Simulation summary

DD-PBE0 on HSE06 geometries run on GaN, Be-on-Ga substitution neighboring a Mn-on-Ga substitution (Be(Ga)–Mn(Ga)), charge +1, spin 1, about Cs symmetry, nucleus: Ga with 4 N at 1.92 to 2.02 Å, 3.16 Å from the atom with the most spin, mean of 2 alike finished: ⁶⁹Ga quadrupole coupling constant = 26.2 MHz, net unpaired spin inside the atomic Voronoi polyhedron = 0.010 electrons
r2SCAN on HSE06 geometries run on beta-Ga2O3, Li-on-Ga substitution (Li(Ga)), charge 0, spin 1, on the Ga site with 4 O at a mean 1.84 Å, about C1 symmetry, nucleus: Ga with 6 O at 1.93 to 2.06 Å, 2.02 Å from the atom with the most spin, mean of 2 alike finished: ⁶⁹Ga quadrupole coupling constant = 12.3 MHz, net unpaired spin inside the atomic Voronoi polyhedron = -0.008 electrons